Computed values

When an isolated Cu adatom on Cu(100) with 0.25 ML N is calculated with r2SCAN+rVV10 (remark: the added element's arrangement is assumed), the shortest distance to an Cu atom at the most stable adsorption site is 2.38 Å, the adatom height at the lowest-energy site, relative to the outermost atom of the clean surface is 1.18 Å, the net atomic charge from Bader analysis at the most stable site is 0.08 e and the abs(μ_spin) on the adatom (Hirshfeld, lowest site) is 0.00 μ_B.